Computed values

We ran r²SCAN+rVV10 on Ba4RhAsBr2 (P2/m) and found that its cell volume per atom is 36 Å^3/atom.

When RbBiClF3 (C2/m, monoclinic) is calculated with r2SCAN meta-GGA, the cell volume per atom is 24 Å^3/atom.

When La2RhPd3Sn2 (P3m1) is calculated with r2SCAN meta-GGA, the cell volume per atom is 22 Å^3/atom.

When Ti2V3Cr (R-3m) is calculated with r2SCAN meta-GGA, the cell volume per atom is 15 Å^3/atom.